Simulation summary

## Ba$_2$YO$_3$F [P4/nmm]
r2SCAN+D3(BJ)-ATM results
m$_h$* (harmonic average over directions): 1.206 mₑ

## YSc$_5$WO$_{12}$ [P1], +2% (001) biaxial strain, out-of-plane dimension fixed
PBEsol results
wavenumber of the lowest-lying optical phonon at the Brillouin zone centre (negative if imaginary): 113.4 cm-1
orientationally averaged electronic relative permittivity ε$_r$,∞: 5.144
long-wavelength index of refraction (isotropic average): 2.268

## AgAl$_3$As$_2$Te$_2$ [P$\bar{4}$m2], (100) biaxial strain, ε = +1.6%
PBEsol results
remark: without LO-TO splitting
highest phonon wavenumber at q = 0 (without LO–TO splitting): 363 cm-1

## rock-salt AlN
r²SCAN results
polycrystalline longitudinal sound velocity: 12.07 km s⁻¹
transverse sound velocity v$_t$ of the polycrystalline aggregate: 7.670 km s⁻¹
Debye temperature derived from elastic moduli: 1245 K
measured: AlN (P63mc): transverse speed of sound 6.27 km/s (typical polycrystalline ceramic, density 3.23 g/cm3), Debye temperature 1150 K (298 K); AlN (wurtzite, P63mc): longitudinal speed of sound 10127 m/s